Calculated properties

Formula, Space group, Theory, Result
Na2CaHfTe4, P2/m, PET-MAD-S 1.6 (machine-learned potential), lowest Γ-point phonon frequency excluding acoustic modes (imaginary reported as negative) 42.07 cm^-1
SrYAuSeTe2, Cmcm, WC, calculated E_gap 0.65 eV